Simulation summary

crystal, system, theory, result
polar orthorhombic (Pca21) Hf0.5Zr0.5O2, "(011) film at -1% biaxial strain, one quasi-random Hf16Zr16O64 cell", r2SCAN+rVV10, mean net Bader charge of Hf 2.73 e; mean net Bader charge of Zr 2.69 e; mean net Bader charge of O -1.36 e
polar orthorhombic (Pca21) HfO2, (001) film at +1% biaxial strain, r2SCAN+rVV10, mean net Bader charge of Hf 2.73 e; mean net Bader charge of O -1.37 e
non-polar orthorhombic (Pbcn) HfO2 with uncompensated vacancies on 3.12% of the O sites, "clamped to the polar phase's (001) plane at 0% biaxial strain, in its own lowest orientation, Hf32O62 cell", r2SCAN+rVV10, mean net Bader charge of Hf 2.66 e; mean net Bader charge of O -1.37 e
"Hf0.5Zr0.5O2, polar orthorhombic Pca21 structure, O sublattice 1.56% vacant with no charge compensation", "(001) film at 0% biaxial strain, one quasi-random Hf16Zr16O63 cell", r2SCAN+rVV10, mean net Bader charge of Hf 2.73 e; mean net Bader charge of Zr 2.61 e; mean net Bader charge of O -1.36 e